DFT results

crystal  symmetry  functional  remark  mean electron mass [electron masses]
HfPtS3Se  No. 8  optB88-vdW  doubtful: the gap is so narrow that the bands may be inverted  0.44
Mg2Cd2HgSe5  No. 44  DFT-PBEsol  -  0.10
Mg2Pb4TeSSe4  C2/m  mBEEF  doubtful  0.23
CaCdO2  P3121  DFT-PBEsol  -  0.37
Sr3GeO  Imma  DFT-r2SCAN  -  0.14
RbLiBr2  No. 129  DFT-r2SCAN  -  0.38
TlHCl2  No. 166  BEEF-vdW  -  0.62
Rb4SeTe  R-3m  DFT-PBEsol  -  0.30